Computed values

BiSbTe$_3$ [P2/m], Si substituting for Te, ordered alloy, site 2n, 1 × Sb + 2 × Bi at ⟨d⟩ = 3.04 Å / r2SCAN+rVV10 / Bader charge on Si for defect charge state q = 0: -0.03 e / Bader charge on Si for defect charge state q = -2: -0.15 e
rhombohedral TiBaO$_3$, Si at an interstitial site / r²SCAN / Bader charge on Si for defect charge state q = +4: 3.18 e / Bader charge on Si for defect charge state q = +2: 2.54 e